DFT results

According to PET-MAD-S 1.6 (machine-learned potential), K₃P in P6₃/mmc (+3.6% shear strain between [1-100] and [0001]) has a strain energy per atom of 1.093 meV per atom and a σ_shear of 0.252 GPa.

At the r²SCAN level, SnGe₇Si₄ in Cm (remark: doubtful: the gap is so narrow that the bands may be inverted) shows an orientationally averaged effective hole mass (harmonic average) of 0.130 m_0.

According to HSEsol, HfSnZr2O6S2 in Fmm2 has a calculated smallest direct gap of 3.153 eV.

According to PET-OMat-S (machine-learned potential), HfV₃O₈ in Immm has a K0 of 217 GPa.

At the PET-OMat-S (machine-learned potential) level, Cu₄AgCl₅ in Immm (remark: without LO-TO splitting) shows a maximum zone-center phonon frequency (no LO-TO splitting) of 207 cm^-1.

According to HSE06@PBE, InGa₂AlP₄ in P4̄m2 (+4.5% uniaxial strain along [001]) has a calculated energy band gap of 2.0 eV.

At the PBEsol level, GaAl₂N₃ in P3m1 (+4.5% shear strain between [11-20] and [1-100]) (remark: without LO-TO splitting) shows a maximum zone-center phonon frequency (no LO-TO splitting) of 774 cm^-1.

According to LDA, alpha-cristobalite-like CO₂ (-2.4% biaxial strain in the (001) plane) has an orientationally averaged effective hole mass (harmonic average) of 1.398 m_0.